Calculated properties

amorphous phase of In-Ga-Zn-O with 2:3:1 cation stoichiometry, O atom (bonded to 1 In and 2 Ga; 3.42 Å from the defect) at an O vacancy (charge +2; the missing O was bonded to 1 In and 2 Ga; nearest metals In at 2.0 Å, Ga at 2.3 Å, Ga at 2.5 Å, Ga at 3.5 Å and Ga at 3.7 Å)
functional: DFT (r2SCAN)
remark: such values missed their lab check; a learned potential made the glass; includes a lasting rearrangement of the glass
nuclear quadrupole coupling constant C_Q of ¹⁷O: 5.83 MHz
quadrupolar asymmetry parameter η_Q: 0.22

indium gallium oxide (amorphous, 1 In per 2 Ga), O atom (bonded to 1 In and 2 Ga; to 1 In and 3 Ga without the defect; 1.79 Å from the defect) at an O vacancy (charge +2; the missing O was bonded to 3 Ga; nearest metals Ga at 1.8 Å, Ga at 2.1 Å, Ga at 2.8 Å, In at 3.1 Å and Ga at 3.5 Å)
functional: DFT (r2SCAN)
remark: such values missed their lab check; a learned potential made the glass
nuclear quadrupole coupling constant C_Q of ¹⁷O: 4.45 MHz
quadrupolar asymmetry parameter η_Q: 0.29

gallium zinc oxide (amorphous, 1 Ga per 1 Zn), O atom (bonded to 3 Zn; 3.30 Å from the defect) at an O vacancy holding two H (charge +2; as one H on metal and a hydroxyl; the missing O was bonded to 1 Ga and 2 Zn; nearest metals Ga at 1.7 Å, Zn at 2.1 Å, Zn at 2.1 Å, Zn at 2.9 Å and Zn at 3.8 Å)
functional: DFT (r2SCAN)
remark: such values missed their lab check; a learned potential made the glass
nuclear quadrupole coupling constant C_Q of ¹⁷O: 5.64 MHz
quadrupolar asymmetry parameter η_Q: 0.52

gallium zinc oxide (amorphous, 2 Ga per 1 Zn), O atom (bonded to 3 Ga; to 3 Ga and 1 Zn without the defect; 2.67 Å from the defect) at an O vacancy (charge +2; the missing O was bonded to 3 Ga; nearest metals Ga at 2.1 Å, Ga at 2.1 Å, Ga at 2.6 Å, Ga at 2.8 Å and Zn at 2.9 Å)
functional: DFT (r2SCAN)
remark: such values missed their lab check; a learned potential made the glass
nuclear quadrupole coupling constant C_Q of ¹⁷O: 6.29 MHz
quadrupolar asymmetry parameter η_Q: 0.28